rev-vdW-DF2//r²SCAN+rVV10 run on reconstructed clean β-Ga2O3(010) surface after replacement of 5.1 O atoms per nm² with 2 Br each, removal of one surface atom as GaBr3(g), simulation cell with a 1.37 nm² cross-section parallel to the surface (remark: not checked against measurements; a rebuilt layer, which a real surface needn't reach; an upper bound) finished: removal energy (at the easiest site found, with any ligands taken from the surface) = 0.64 eV
r²SCAN+rVV10 run on bare Cu(111), removal of one surface atom as Cu(g), 0.66 nm² cell (remark: not checked against measurements; an upper bound) finished: removal energy (at the easiest site found, with any ligands taken from the surface) = 5.08 eV
HSE06//r²SCAN+rVV10 run on initially bare Si0.5Ge0.5(100), with buckled dimers (p(2×2)), after adsorbing 13.1 F per nm², removal of one surface atom as SiF4(g), simulation cell with a 1.23 nm² cross-section parallel to the surface (remark: not checked against measurements; a rebuilt layer, which a real surface needn't reach; an upper bound; one random arrangement of the alloy) finished: removal energy (at the easiest site found, with any ligands taken from the surface) = 0.86 eV
HSE06//r²SCAN+rVV10 run on rearranged OH-terminated amorphous InGaZnO4 with 5.2 OH/nm² replaced by Cl, removal of one surface atom as InCl3(g), simulation cell with a 1.16 nm² cross-section parallel to the surface (remark: not checked against measurements; a rebuilt layer, which a real surface needn't reach; an upper bound; one patch of a glass that a learned potential made) finished: removal energy (at the easiest site found, with any ligands taken from the surface) = 4.87 eV
RPBE//r²SCAN+rVV10 run on TiN(100) slab, initially bare, with H surface coverage of 16.8 atoms per square nanometre, removal of one surface atom as NH3(g), simulation cell with a 0.71 nm² cross-section parallel to the surface (remark: not checked against measurements; a rebuilt layer, which a real surface needn't reach; an upper bound) finished: removal energy (at the easiest site found, with any ligands taken from the surface) = 0.85 eV
r²SCAN+rVV10 run on initially bare wurtzite ZnO(10-10), after replacing 4.5 O per nm² by 2 F each, removal of one surface atom as ZnF2(g), 1.34 nm² cell (remark: not checked against measurements; an upper bound) finished: removal energy (at the easiest site found, with any ligands taken from the surface) = 3.78 eV
r²SCAN+rVV10 run on rearranged F-containing amorphous Al2O3 after replacement of 5.4 O/nm² with 2 F each, removal of one surface atom as AlF3(g), simulation cell with a 1.11 nm² cross-section parallel to the surface (remark: not checked against measurements; a rebuilt layer, which a real surface needn't reach; an upper bound; one patch of a glass that a learned potential made) finished: removal energy (at the easiest site found, with any ligands taken from the surface) = 3.76 eV
rev-vdW-DF2//r²SCAN+rVV10 run on NiAl(110) slab, initially bare, with Br surface coverage of 4.3 atoms per square nanometre, removal of one surface atom as NiBr2(g), simulation cell with a 0.92 nm² cross-section parallel to the surface (remark: not checked against measurements; an upper bound) finished: removal energy (at the easiest site found, with any ligands taken from the surface) = 4.68 eV
rev-vdW-DF2//r²SCAN+rVV10 run on O/Al(111) with 14.5 O atoms nm⁻² adsorbed on the originally clean surface, removal of one surface atom as Al(g), simulation cell with a 0.83 nm² cross-section parallel to the surface (remark: not checked against measurements; an upper bound) finished: removal energy (at the easiest site found, with any ligands taken from the surface) = 5.58 eV
r²SCAN+rVV10 run on restructured a-SiO2 with F after adsorption of 1.4 HF molecules per nm², removal of one surface atom as SiF4(g), simulation cell with a 1.45 nm² cross-section parallel to the surface (remark: not checked against measurements; a rebuilt layer, which a real surface needn't reach; an upper bound; one patch of a glass that a learned potential made) finished: removal energy (at the easiest site found, with any ligands taken from the surface) = 2.16 eV
rev-vdW-DF2//r²SCAN+rVV10 run on originally adsorbate-free Ge(100) with buckled dimer rows in p(2×2) order, with 4.7 F nm⁻² added by adsorption, removal of one surface atom as GeF4(g), simulation cell with a 1.28 nm² cross-section parallel to the surface (remark: not checked against measurements; an upper bound) finished: removal energy (at the easiest site found, with any ligands taken from the surface) = 3.14 eV
rev-vdW-DF2//r²SCAN+rVV10 run on hydroxylated monoclinic HfO2 (001) surface with 7.6 bridging OH/nm², after uptake of 1.9 HCl/nm², removal of one surface atom as H2O(g), simulation cell with a 1.05 nm² cross-section parallel to the surface (remark: not checked against measurements; an upper bound) finished: removal energy (at the easiest site found, with any ligands taken from the surface) = 1.65 eV
HSE06//r²SCAN+rVV10 run on Si(111) with a full top-site H termination (one H per top Si atom) after adsorbing 1.7 HF per nm², removal of one surface atom as SiHF2(g), simulation cell with a 1.15 nm² cross-section parallel to the surface (remark: not checked against measurements; a rebuilt layer, which a real surface needn't reach; an upper bound) finished: removal energy (at the easiest site found, with any ligands taken from the surface) = 2.95 eV
RPBE//r²SCAN+rVV10 run on rearranged form of bare C54-TiSi2(001), after adsorbing 3.8 H per nm², removal of one surface atom as SiH4(g), 1.57 nm² cell (remark: not checked against measurements; an upper bound) finished: removal energy (at the easiest site found, with any ligands taken from the surface) = 0.20 eV
rev-vdW-DF2//r²SCAN+rVV10 run on previously adsorbate-free (110) face of InP loaded with 4.1 HCl per square nanometer, removal of one surface atom as InCl3(g), simulation cell with a 1.47 nm² cross-section parallel to the surface (remark: not checked against measurements; an upper bound) finished: removal energy (at the easiest site found, with any ligands taken from the surface) = 3.78 eV
RPBE//r²SCAN+rVV10 run on rearranged form of amorphous Si3N4 with F and NH, after replacing 3.4 N per nm² by 3 F each, removal of one surface atom as SiF4(g), simulation cell with a 1.16 nm² cross-section parallel to the surface (remark: not checked against measurements; a rebuilt layer, which a real surface needn't reach; an upper bound; one patch of a glass that a learned potential made) finished: removal energy (at the easiest site found, with any ligands taken from the surface) = 2.59 eV
HSE06//r²SCAN+rVV10 run on 1L-MoS2 after adsorption of 2.9 H/nm², removal of one surface atom as SH(g), simulation cell with a 1.40 nm² cross-section parallel to the surface (remark: not checked against measurements; an upper bound) finished: removal energy (at the easiest site found, with any ligands taken from the surface) = -0.99 eV
RPBE//r²SCAN+rVV10 run on initially bare bixbyite In2O3(111), after adsorbing 5.1 HCl per nm², removal of one surface atom as InCl3(g), 1.78 nm² cell (remark: not checked against measurements; a rebuilt layer, which a real surface needn't reach; an upper bound) finished: removal energy (at the easiest site found, with any ligands taken from the surface) = 1.33 eV
rev-vdW-DF2//r²SCAN+rVV10 run on F-adsorbed NiSi(010) (14.2 atoms/nm² on the bare surface, Pnma setting with b shortest), removal of one surface atom as NiF2(g), simulation cell with a 1.13 nm² cross-section parallel to the surface (remark: not checked against measurements; a rebuilt layer, which a real surface needn't reach; an upper bound; the starting surface has a lower form) finished: removal energy (at the easiest site found, with any ligands taken from the surface) = 5.57 eV
r²SCAN+rVV10 run on F/W(110) with 3.5 F atoms nm⁻² adsorbed on the originally clean surface, removal of one surface atom as W(g), simulation cell with a 0.85 nm² cross-section parallel to the surface (remark: not checked against measurements; an upper bound) finished: removal energy (at the easiest site found, with any ligands taken from the surface) = 9.27 eV
r²SCAN+rVV10 run on initially bare Ag(100), after adsorbing 0.8 Cl per nm², removal of one surface atom as AgCl(g), 1.33 nm² cell (remark: not checked against measurements; an upper bound) finished: removal energy (at the easiest site found, with any ligands taken from the surface) = 3.87 eV
RPBE//r²SCAN+rVV10 run on Cl/Ni(111) with 6.4 Cl atoms nm⁻² adsorbed on the originally clean surface, removal of one surface atom as NiCl2(g), simulation cell with a 0.62 nm² cross-section parallel to the surface (remark: not checked against measurements; an upper bound; its electronic state is in doubt) finished: removal energy (at the easiest site found, with any ligands taken from the surface) = 3.31 eV
r²SCAN+rVV10 run on Br/Ru(0001) with 15.9 Br atoms nm⁻² adsorbed on the originally clean surface, removal of one surface atom as RuBr4(g), simulation cell with a 0.76 nm² cross-section parallel to the surface (remark: not checked against measurements; a rebuilt layer, which a real surface needn't reach; an upper bound; r2SCAN+rVV10's magnetism here may be an artefact) finished: removal energy (at the easiest site found, with any ligands taken from the surface) = 2.64 eV
RPBE//r²SCAN+rVV10 run on initially bare RuAl(110), after adsorbing 4.0 F per nm², removal of one surface atom as AlF3(g), 1.00 nm² cell (remark: not checked against measurements; a rebuilt layer, which a real surface needn't reach; an upper bound; r2SCAN+rVV10's magnetism here may be an artefact) finished: removal energy (at the easiest site found, with any ligands taken from the surface) = 1.12 eV